Computed values

formula; symmetry; method; optical absorption per unit volume of a small spherical particle in water between 400 and 700 nm [μm²/μm³]; optical absorption per unit volume of a small spherical particle in water between 700 and 1350 nm [μm²/μm³]
VW7; R-3m; DFT (r2SCAN); 11; 4.4
VFe2Ir; P4/mmm; DFT (r2SCAN); 7.7; 3.4
YRhIn₄; Cmcm; DFT (r2SCAN); 14; 4.6
Zr₃Ni₂Zn₃; P6̄2m; DFT (r2SCAN); 15; 4.5
Sc₆As₃Se₂S; C2/m; DFT (r2SCAN); 12; 18
Ag₅Al₃; Fmm2; DFT (r2SCAN); 14; 2.7
YPd5As2; Immm; DFT (r2SCAN); 20; 6.1
Sc₂MnAlC; P4/mmm; DFT (r2SCAN); 14; 5.4